{"compound": "Zn3SSeTe", "space_group": "Cm", "method": "PBEsol", "cell volume per atom [Å^3/atom]": 23}
{"compound": "AuTa", "space_group": "P4/mmm", "method": "MS0", "cell volume per atom [Å^3/atom]": 17}